NdBrF2 (R-3m) | r2SCAN+rVV10 | bulk modulus B 45 GPa
orthorhombic ordered CdSn$_{0.5}$Ge$_{0.5}$N$_{2}$ (Pmn2$_{1}$) | r2SCAN | magnetization M 0.00 μB/atom
Mg4Te3S (Pmn21) | HSE06 | calculated E$_{gap}$ 3.34 eV
hexagonal Ni$_{5}$P$_{4}$ (nickel phosphide) (P6$_{3}$mc) | r2SCAN | magnetization M 0.00 μB/atom
Rb3Mg2Br7 (I4/mmm), (100) surface | r2SCAN+rVV10 | specific surface energy 0.27 J/m²
orthorhombic Ga$_{2}$IrO$_{6}$ (gallium iridium oxide) (Pnnm) | r2SCAN | E$_{f}$ -1.36 eV/atom
monoclinic Ta$_{18}$WGe$_{11}$ (tantalum tungsten germanide) (C2), (110) surface | r2SCAN | specific surface energy 1.70 J/m²
MnTiO3 (R3c), start: HSE06 | DFT (HSE06) | HSE06 band gap before the G0W0 quasiparticle correction 3.33 eV
monoclinic Cs$_{7}$BaHg$_{4}$Ge$_{4}$Te$_{16}$ (C2) | HSEsol | ρ 6.04 g/cc | E$_{compound}$ − E$_{competing}$ phases 40 meV per atom
monoclinic Sc$_{6}$Se$_{2}$S (P2$_{1}$/c) | r2SCAN+rVV10 | V/N 20.7 Å3/atom
Pr17Dy6SbO36 (P1), gap: G0W0 | the Bethe-Salpeter equation (on r2SCAN's bands) | BSE binding energy of the lowest singlet exciton 0.614 eV | total oscillator strength per unit volume of the lowest-energy bright exciton 0.24 per nm³ | oscillator strength of the first bright exciton along its strongest polarization direction 0.7 per nm³ | E(S$_{1}$) − E(T$_{1}$) 749.7 meV
monoclinic Li$_{24}$CoNb$_{7}$O$_{32}$ (lithium cobalt niobium oxide) (Cm) | HSEsol | calculated E$_{gap}$ 2.54 eV
tetragonal Ag$_{2}$GaBSe$_{4}$ (I$\bar{4}$) | r2SCAN | optical dielectric constant calculated with r2SCAN 7.95
orthorhombic K-Pd-Hg compound KPd$_{2}$Hg$_{3}$ (Cmcm) | r2SCAN | V/N 24.4 Å3/atom
monoclinic SrWN$_{3}$ (strontium tungsten nitride) (P2$_{1}$/c) | r2SCAN+rVV10 | calculated E$_{gap}$ 1.55 eV
tetragonal Mg-Ag-In compound Mg$_{2}$AgIn (P4/mmm), (102) surface | RPBE (remark: relaxed again to a volume 8% larger than its try's) | RPBE ΔE$_{ads}$(*H) 0.12 eV | E$_{ads}$ of CO (RPBE) -0.19 eV | relative adsorption energy E$_{ad}$(H) − E$_{ad}$(CO) at the RPBE level 0.31 eV